Calculated properties

Sc4Pt2AuAg (11-20) surface in R-3m, slab thickness = 4.7 Å | DFT-LDA | electron work function: 3.3 eV
C15 PuAl2, neutral missing Pu atom (V_Pu), 24-atom simulation cell | GGA-PBEsol (remark: doubtful: the moment doesn't fit the electron count, so bands are partly filled on this k-mesh) | net spin magnetisation per cell: 6.129 Bohr magnetons | largest local magnetic moment (spin contribution): 4.927 Bohr magnetons
CaWO4 in I41/a, Bi substituting for Ca, 25% Bi | r²SCAN | cell length a: 5.266 Å | unit cell dimension c: 11.37 Å | average distance from the dopant site to its 8 nearest neighbors: 2.454 Å | lattice volume change on a per-atom basis: 1.136 %
TiSiC2 in P-4m2, neutral missing C atom (V_C) (next to 2 Si and 2 Ti), 32-atom simulation cell | vdW-DF-cx | calculated highest occupied to lowest unoccupied eigenvalue gap: 0.000 eV
CdHgZn2S4 in Pm, neutral Zn-on-Cd antisite defect (Zn_Cd), 32-atom supercell, elemental reference states | r²SCAN | formation enthalpy: -0.4 eV
Au5Cu4Ga2 (100) surface in C2/m, slab thickness = 8.6 Å | HSE | mean density of states in a window of roughly ±0.2 eV centred on E_F: 0.242 states/eV per atom
YRh4Ga2Al in R-3m | r²SCAN | formation energy from the elements: -0.9 eV/atom
MoPtPdNi in P4mm, (110) surface, 7.7 Å film | EV93 | electron work function: 4.2 eV